According to scalar-relativistic r2SCAN, the N + Mg system (two neutral atoms in free space) (lowest-lying state found, unrestricted orbitals) has a number of excess majority-spin electrons at a distance of 0.3 Å of 1, a number of excess majority-spin electrons at a distance of 0.35 Å of 1, a number of excess majority-spin electrons at a distance of 0.4 Å of 1, a number of excess majority-spin electrons at a distance of 0.45 Å of 1, a number of excess majority-spin electrons at a distance of 0.5 Å of 1 and a number of excess majority-spin electrons at a distance of 0.6 Å of 1.
At the scalar-relativistic MP2 level, an isolated pair of neutral Be and Cu atoms (lowest electronic state found, spin-unrestricted) (remark: unlike r2SCAN's) shows a number of excess majority-spin electrons at a distance of 0.6 Å of 1.
According to scalar-relativistic r2SCAN, an isolated pair of neutral Mn and Te atoms (lowest electronic state found, spin-unrestricted) (remark: spin-contaminated, so the true ground state's may differ) has a number of excess majority-spin electrons at a distance of 0.35 Å of 1.
At the scalar-relativistic MP2 level, the N + Co system (two neutral atoms in free space) (lowest-lying state found, unrestricted orbitals) (remark: unlike r2SCAN's) shows a number of excess majority-spin electrons at a distance of 0.9 Å of 0.00, a number of excess majority-spin electrons at a distance of 1 Å of 0.00, a number of excess majority-spin electrons at a distance of 1.1 Å of 0.00, a number of excess majority-spin electrons at a distance of 1.2 Å of 0.00, a number of excess majority-spin electrons at a distance of 1.3 Å of 0.00 and a number of excess majority-spin electrons at a distance of 1.4 Å of 0.00.
According to scalar-relativistic LDA, the Ag + Hg system (two neutral atoms in free space) (lowest-lying state found, unrestricted orbitals) (remark: unlike r2SCAN's) has a number of excess majority-spin electrons at a distance of 0.5 Å of 3.
At the scalar-relativistic r2SCAN level, the F + Ne system (two neutral atoms in free space) (lowest-lying state found, unrestricted orbitals) shows a number of excess majority-spin electrons at a distance of 2.2 Å of 1 and a number of excess majority-spin electrons at a distance of 2.4 Å of 1.
At the scalar-relativistic MP2 level, the Si + Nb system (two neutral atoms in free space) (lowest-lying state found, unrestricted orbitals) (remark: unlike r2SCAN's) shows a number of excess majority-spin electrons at a distance of 1.8 Å of 1 and a number of excess majority-spin electrons at a distance of 2 Å of 1.
At the scalar-relativistic CCSD(T) level, the Os + Pb system (two neutral atoms in free space) (lowest-lying state found, unrestricted orbitals) (remark: unlike r2SCAN's) shows a number of excess majority-spin electrons at a distance of 1.6 Å of 0.00.
According to scalar-relativistic LDA, the C + Tc system (two neutral atoms in free space) (lowest-lying state found, unrestricted orbitals) (remark: unlike r2SCAN's) has a number of excess majority-spin electrons at a distance of 1.3 Å of 1.
According to scalar-relativistic MP2, an isolated pair of neutral Fe and Ni atoms (lowest electronic state found, spin-unrestricted) (remark: less sure, as one determinant describes the pair poorly; unlike r2SCAN's) has a number of excess majority-spin electrons at a distance of 0.5 Å of 4 and a number of excess majority-spin electrons at a distance of 1.8 Å of 6.
At the scalar-relativistic ωB97M-V level, an isolated pair of neutral Hf and Au atoms (lowest electronic state found, spin-unrestricted) (remark: unlike r2SCAN's) shows a number of excess majority-spin electrons at a distance of 0.8 Å of 1, a number of excess majority-spin electrons at a distance of 1.4 Å of 1 and a number of excess majority-spin electrons at a distance of 1.5 Å of 1.
At the scalar-relativistic LDA level, a pair of neutral La atoms in vacuum (lowest-lying state found, unrestricted orbitals) (remark: unlike r2SCAN's) shows a number of excess majority-spin electrons at a distance of 0.4 Å of 2, a number of excess majority-spin electrons at a distance of 2 Å of 0.00 and a number of excess majority-spin electrons at a distance of 2.6 Å of 0.00.
At the scalar-relativistic Hartree-Fock level, the Ba + Re system (two neutral atoms in free space) (lowest-lying state found, unrestricted orbitals) (remark: unlike r2SCAN's) shows a number of excess majority-spin electrons at a distance of 0.4 Å of 3 and a number of excess majority-spin electrons at a distance of 1.8 Å of 3.
According to scalar-relativistic CCSD(T), the La + Bi system (two neutral atoms in free space) (lowest-lying state found, unrestricted orbitals) (remark: unlike r2SCAN's) has a number of excess majority-spin electrons at a distance of 0.7 Å of 4.
At the scalar-relativistic PBE0 level, the Ru + In system (two neutral atoms in free space) (lowest-lying state found, unrestricted orbitals) (remark: unlike r2SCAN's) shows a number of excess majority-spin electrons at a distance of 1.8 Å of 1.
According to scalar-relativistic r2SCAN, an isolated pair of neutral Mn and Tl atoms (lowest electronic state found, spin-unrestricted) has a number of excess majority-spin electrons at a distance of 0.3 Å of 2, a number of excess majority-spin electrons at a distance of 0.35 Å of 0.00, a number of excess majority-spin electrons at a distance of 0.4 Å of 0.00, a number of excess majority-spin electrons at a distance of 0.45 Å of 0.00, a number of excess majority-spin electrons at a distance of 0.6 Å of 0.00 and a number of excess majority-spin electrons at a distance of 0.7 Å of 0.00.
According to scalar-relativistic ωB97M-V, the Sc + Bi system (two neutral atoms in free space) (lowest-lying state found, unrestricted orbitals) (remark: unlike r2SCAN's) has a number of excess majority-spin electrons at a distance of 1.6 Å of 0.00.
At the scalar-relativistic Hartree-Fock level, the Sc + Hg system (two neutral atoms in free space) (lowest-lying state found, unrestricted orbitals) (remark: unlike r2SCAN's) shows a number of excess majority-spin electrons at a distance of 0.3 Å of 1 and a number of excess majority-spin electrons at a distance of 2.6 Å of 1.
At the scalar-relativistic LDA level, the C + Ga system (two neutral atoms in free space) (lowest-lying state found, unrestricted orbitals) (remark: unlike r2SCAN's) shows a number of excess majority-spin electrons at a distance of 1.5 Å of 1.
At the scalar-relativistic MP2 level, a pair of neutral Fe atoms in vacuum (lowest-lying state found, unrestricted orbitals) (remark: less sure, as one determinant describes the pair poorly; unlike r2SCAN's) shows a number of excess majority-spin electrons at a distance of 1.6 Å of 2, a number of excess majority-spin electrons at a distance of 1.8 Å of 4 and a number of excess majority-spin electrons at a distance of 2 Å of 6.
At the scalar-relativistic ωB97M-V level, the Ga + Sb system (two neutral atoms in free space) (lowest-lying state found, unrestricted orbitals) (remark: unlike r2SCAN's) shows a number of excess majority-spin electrons at a distance of 0.4 Å of 2.
According to scalar-relativistic LDA, the Xe + La system (two neutral atoms in free space) (lowest-lying state found, unrestricted orbitals) (remark: unlike r2SCAN's) has a number of excess majority-spin electrons at a distance of 0.8 Å of 1, a number of excess majority-spin electrons at a distance of 0.9 Å of 1, a number of excess majority-spin electrons at a distance of 1.4 Å of 1, a number of excess majority-spin electrons at a distance of 1.5 Å of 3, a number of excess majority-spin electrons at a distance of 3 Å of 1 and a number of excess majority-spin electrons at a distance of 3.25 Å of 1.
According to scalar-relativistic Hartree-Fock, the Al + S system (two neutral atoms in free space) (lowest-lying state found, unrestricted orbitals) (remark: unlike r2SCAN's) has a number of excess majority-spin electrons at a distance of 0.3 Å of 3.
At the scalar-relativistic MP2 level, the V + Tc system (two neutral atoms in free space) (lowest-lying state found, unrestricted orbitals) (remark: less sure, as one determinant describes the pair poorly; unlike r2SCAN's) shows a number of excess majority-spin electrons at a distance of 1.4 Å of 2.